First-principles data

PbPuBr$_6$ (No. 12) by r2SCAN+rVV10 → magnitude of the spin contribution to the plutonium magnetic moment in the presence of SOC 3.82 Bohr magnetons, total spin magnetic moment with spin-orbit coupling 3.86 μB per formula unit
FePtAu$_2$ (No. 99) by r2SCAN → magnitude of the spin contribution to the iron magnetic moment in the presence of SOC 3.29 Bohr magnetons, magnitude of the spin contribution to the platinum magnetic moment in the presence of SOC 0.30 Bohr magnetons, total spin magnetic moment with spin-orbit coupling 3.52 μB per formula unit